First-principles data

CdI2, 2D sheet, at an in-plane biaxial strain of +2.25% by DFT-PBEsol → electron affinity 3.92 eV
monoclinic Na3HF2(001) surface (No. 12), d_slab = 12.7 Å by DFT-PBEsol → electron affinity 0.70 eV